First-principles data

Task: estimate the optB88-vdW//rev-vdW-DF2 result for AlF/γ-TiAl(110) (Al-terminated) (remark: the same calculation in rev-vdW-DF2 missed its lab check).
Answer: adsorption energy E_ads (negative = bound) -2.02 eV and formation energy (reference species: Al(s), HF(g), H₂(g)) -2.18 eV